Formula, Space group, System, Functional, Remark, Result
HfCl4 on amorphous Ta2O5 with 4.7 OH/nm², -, "molecular adsorbate, areal density 0.79 nm⁻²", r²SCAN+rVV10, "distant slab atoms move, so it may depend on the cell's size; one small patch, and a learned potential made the glass; the surface is metastable, as it has a lower form", deformation energy of the substrate 2.13 eV; adsorbate deformation energy 2.08 eV; interaction energy of the deformed adsorbate and surface -6.42 eV; change in nonlocal dispersion energy on adsorption -0.58 eV; ΔZPVE upon adsorption 0.03 eV; harmonic wavenumber of the highest-frequency adsorbate mode 356 cm-1
"antipolar orthorhombic Hf0.5Zr0.5O2 (Pbca) with 12.5 cat.% Gd, 6.25 cat.% Si and charge-compensating oxygen vacancies (3.12% of O sites)", -, "cell and ions relaxed to zero stress, single Hf13Zr13Gd4Si2O62 SQS cell", HSE06 on r²SCAN+rVV10 geometries, not checked against measurements; 4f levels left out, calculated band gap (counting any defect levels) 5.33 eV
amorphous InGaZnO4, -, "Zn atom (bonded to 5 O; 3.90 Å from the defect) at an O vacancy (charge 0; the missing O was bonded to 1 In, 1 Ga and 1 Zn; nearest metals Zn at 1.6 Å, Ga at 1.9 Å, In at 1.9 Å, Ga at 2.6 Å and Ga at 3.0 Å)", r2SCAN, such values missed their lab check; a learned potential made the glass, C_Q (e²qQ/h) of ⁶⁷Zn -32.6 MHz; quadrupole asymmetry parameter η 0.51
the gas-phase reaction Al(N(CH3)2)(C2H5)2 → Al(N(CH3)2) + CH3CH2CH2CH3, -, -, ωB97M(2)//PBE0-D3(BJ), not checked against measurements, ΔH_rxn at 298 K 91.5 kJ mol⁻¹
Al(CH3)F2(ads) on W(110), -, -, optB88-vdW//rev-vdW-DF2, "the same calculation in rev-vdW-DF2 missed its lab check on binding energies; some starts fell apart, so it may be short-lived", "harmonic ΔG_ads at 200 °C, 10 Pa -0.56 eV; harmonic ΔG_ads at 300 °C, 10 Pa -0.30 eV; harmonic ΔG_ads at 400 °C, 10 Pa -0.04 eV"
w-indium mononitride, -, -, r2SCAN, -, phonon cutoff frequency 18.1 THz; directionally averaged slow transverse sound velocity 2.69 km s⁻¹; angle-averaged fast transverse acoustic (FTA) wave speed 2.87 km s⁻¹; angle-averaged longitudinal acoustic (LA) velocity 5.65 km s⁻¹
a-HfO2 (6.7 OH/nm²), -, "(cyclopentadienyl)tris(dimethylamido)hafnium adsorbed on a full inhibitor layer of butanethiol (bound by BuSH + OH* → C4H9S* + H2O; 3.3 per nm²), less one molecule per cell,, in-plane cell area 1.19 nm²", transition-state theory on optB88-vdW//r²SCAN+rVV10, not checked against measurements; one patch of a glass that a learned potential made; with estimated vibrations, activation energy for molecular desorption from the Arrhenius equation at 250 °C 0.97 eV; log10 k_des (k_des in s⁻¹) for desorption of the intact molecule at 150 °C 7.6; log10 k_des (k_des in s⁻¹) for desorption of the intact molecule at 250 °C 9.8; log10 k_des (k_des in s⁻¹) for desorption of the intact molecule at 350 °C 11.3
"thermal PtSi ALD on PtSi(011) (Si termination, b < a < c) with PtCl2(CO)2 precursor followed by SiH3CH3 co-reactant", -, "doses: 10 Pa for 2 s then 100 Pa for 10 s, with 5 s purges", a mean-field microkinetic model on RPBE//rev-vdW-DF2 (worse than guessing on published processes), "this model missed its lab check; growth from the precursor alone may be false; the model has no sink for the precursor's carbon, so any that stays limits growth; some by-products' volatility is assumed; saturation is unsure, as dense layers rebuild the surface; self-limited growth, off the film's composition", net Pt GPC at 400 °C 0.74 atoms/nm²; net Si GPC at 400 °C 0.40 atoms/nm²
(001)-oriented TiO2/ZrO2 superlattice in the rutile structure, -, "1 and 3 cation planes in turn, stress-free, space group Cmmm, the ideal rutile cell's axes a ≤ b", PBEsol on r²SCAN+rVV10 geometries, not checked against measurements, "avg. O Born effective charge (BEC, aa component) -2.90 e; site-averaged b-axis Born effective charge of oxygen -2.90 e; mean O Born charge Z* parallel to the c axis -3.36 e"
Si vacancy near the interface of pseudomorphic Si0.5Ge0.5 on Si(001), -, "2.1 Å into the Si0.5Ge0.5 from interface 1, at a site bonded to 2 Ge + 2 Si, Fermi level at the VBM of Si0.5Ge0.5, against Si", HSE06, one site in one model; not checked against measurements, "ΔEf, charge state -1 3.64 eV; ΔEf, charge state -2 4.06 eV"
LaNiZn, "P-62m, #189", at the r2SCAN equilibrium geometry, LAK, -, ⟨vF⟩ 3.94 ×10⁵ m/s
the gas-phase dissociation SnF2(OH) → SnF2 + OH, -, -, B2GP-PLYP-D3(BJ)//ωB97X-D3(BJ), not checked against measurements, D_0 1.51 eV
Pt(MeCp)Me3 adsorbed on bare Ir(111), -, "molecular adsorbate, areal density 0.98 nm⁻²", r²SCAN+rVV10, this method missed its lab check, ΔE_ads (negative means binding) -1.43 eV
"Cl-covered Ag(100) at a coverage of 6.0 Cl atoms/nm², starting from the clean surface", -, "removal of one surface atom as AgCl(g), 1.33 nm² slab cell", r²SCAN+rVV10, not checked against measurements; an upper bound, "removal energy at the easiest site found, with any ligands taken from the surface 3.62 eV"
amorphous In-Ga-O with In:Ga = 1:5, -, "O atom (bonded to 3 Ga; 2.75 Å from the defect) (the higher in shift of 2 such) at an O vacancy holding one H (charge -1; as H on metal; the missing O was bonded to 3 Ga; nearest metals Ga at 1.6 Å, In at 1.8 Å, Ga at 2.1 Å, Ga at 3.1 Å and Ga at 3.4 Å)", r2SCAN, "not checked against measurements; a learned potential made the glass; metals trap two of the electrons, and in HSE06 such forms are almost never as stable as charge +1; without the cell's charged background, about 0.2 eV higher per unit of positive charge; with the core hole its sign may differ", "ΔEB(O 1s, initial state) with respect to the pristine-film O average 0.11 eV; initial-state oxygen 1s core-electron binding energy minus that of the same atom without the defect 0.27 eV"
*CH3CH(CH3)NCCH2 → *CH3C(CH3)NCCH2 + *H on CoSi2(111) (Si-terminated), -, -, optB88-vdW//rev-vdW-DF2, the same calculation in rev-vdW-DF2 missed its lab check, "ETS − EIS, with the adsorbed reactant as initial state 1.21 eV; ETS − E(gas-phase reactant) -1.19 eV"